Computed values

ωB97M-V/C-PCM//B3LYP-D4 predicts that aqueous acid attack by H3O⁺ on cluster-modeled GaP (Ga(OH)2(H2O)-PH2) with hydrolytic Ga-P bond rupture (3 additional explicit water molecules, 1 M etchant, hydrolysis) (remark: this method missed its lab check; the metal has fewer neighbors than in many solids, so may react far more easily than its film; the metal may hold too few waters; ωB97M-V's barriers on metals are below measured ones) has a Gibbs energy barrier at 25 °C (largest rise from the reactants or any minimum reached first) of 66.0 kJ/mol and a log10 of the Eyring rate per bond in s⁻¹ (25 °C, 1 mol/L of etchant) of 1.2.
r2SCAN+rVV10 predicts that bis(ethylcyclopentadienyl)ruthenium adsorbed on a full inhibitor layer of acetylacetone (enol) (bound by Hacac → C5H7O2* + ½ H2; 3.4 per nm²), less one molecule per cell, on bare (100) face of TiN (1.78 nm² supercell) (remark: its electronic state is in doubt) has a shortest distance from the molecule's Ru to an inhibitor's H of 3.08 Å, a height of the precursor's Ru above the undisturbed layer's top heavy atom of 3.3 Å and a net Bader charge of the adsorbed molecule of 0.01 e.
r2SCAN+rVV10//rev-vdW-DF2 predicts that the loss of one O atom from adsorbed N2O to the Co(0001) surface, leaving N2* and O* (remark: the same calculation in rev-vdW-DF2 missed its lab check; the top lies below the separated reactants or products) has an activation barrier from the adsorbed reactant of -0.04 eV and an energy of the transition state relative to the gas-phase reactant of -0.97 eV.
LAK on r2SCAN geometries predicts that a Zn atom (bonded to 4 O at 1.91 to 2.21 Å) in amorphous indium gallium zinc oxide with an atomic ratio of In:Ga:Zn = 5:1:3 (defect-free, melt-quenched sample 1) (remark: such values missed their lab check; a learned potential made the glass) has a quadrupole coupling C_Q of ⁶⁷Zn of -27.3 MHz.
harmonic transition-state theory on rev-vdW-DF2 gives Si2H6(a) + Cl(a) → SiH3SiH2(a) + HCl(a) on NiSi2(111) (Si-terminated) (remark: this method missed its lab check on barriers) a log10 of the forward rate constant in s⁻¹ (200 °C, per site at unit coverages) of -1.5, a log10 of the forward rate constant in s⁻¹ (300 °C, per site at unit coverages) of 0.9, a log10 of the forward rate constant in s⁻¹ (400 °C, per site at unit coverages) of 2.6 and a log10 of the backward rate constant in s⁻¹ (300 °C, per site at unit coverages) of 5.4.
harmonic transition-state theory on rev-vdW-DF2 gives the reaction RuO3(OH)* → RuO3* + OH* on Ru(10-11) (remark: this method missed its lab check on barriers) a log10 of the backward rate constant in s⁻¹ (300 °C, per site at unit coverages) of 8.6.
B2GP-PLYP-D3(BJ)//ωB97X-D3(BJ) gives the gas-phase dissociation GaH3(NCMe) → GaH2(NCMe) + H (NCMe: acetonitrile) (remark: not checked against measurements) a bond dissociation energy at 0 K of 3.44 eV.
vdW-DF-cx predicts that the Si-terminated fluorite NiSi2(111) / one sheet of graphene / Si-terminated fluorite NiSi2(111) junction (listed from the bottom up, matched at 3:7:3 surface cells, strained by up to 0.7%, each crystal's close-packed rows turned from the last one's by 11° then 11°, the two leads aligned, taking the sheet's zigzag rows) (remark: the same calculation in r2SCAN missed its lab check; an idealized interface) has a work of adhesion (between the graphene and the upper NiSi2) of 0.38 J/m².